Simulation summary

Ni1 O4 Zn3 (No. 36) by HSE → HSE06 IIR of the most intense line 1252 km/mol per formula unit, volume-normalized sum of all IR mode intensities calculated with HSE06 41.97 km/mol per Å³, fraction of the total IR intensity in the strongest line (HSE06) 31 %, HSE06 maximum zone-center phonon frequency without the non-analytical term correction 576 cm^-1
Ga4 In3 Sb3 Te6 (No. 22) by HSE → HSE06 IIR of the most intense line 315 km/mol per formula unit, volume-normalized sum of all IR mode intensities calculated with HSE06 4.19 km/mol per Å³, fraction of the total IR intensity in the strongest line (HSE06) 14 %, HSE06 maximum zone-center phonon frequency without the non-analytical term correction 232 cm^-1